Simulation summary

With optB86b-vdW on r²SCAN geometries, we obtain for a Pd atom occupying a C lattice site (PdC) in NbC (#225) (element-rich limits at μ_i = μ_i(pure element) or where a vacancy formation energy reaches zero, other compounds neglected) (remark: not checked against measurements) a solution energy of Pd under Nb-rich conditions, relative to bulk Pd of 2.97 eV and a solution energy of Pd under C-rich conditions, relative to bulk Pd of 3.09 eV.

With PBEsol on r²SCAN geometries, we obtain for a Bi atom occupying a Ni lattice site (BiNi) in NiSi2 (#225) (element-rich limits at μ_i = μ_i(pure element) or where a vacancy formation energy reaches zero, other compounds neglected) (remark: not checked against measurements) a solution energy of Bi under Ni-rich conditions, relative to bulk Bi of 7.05 eV and a solution energy of Bi under Si-rich conditions, relative to bulk Bi of 5.70 eV.